Calculations on gaseous GaCl2(dmae) (name: dichloro(2-dimethylaminoethoxo)gallium) with binary-encounter-Bethe (BEB) theory on G0W0 levels//ωB97X-D3(BJ) (remark: not checked against measurements) yield a position of the maximum in the electron ionisation cross-section of 78 eV.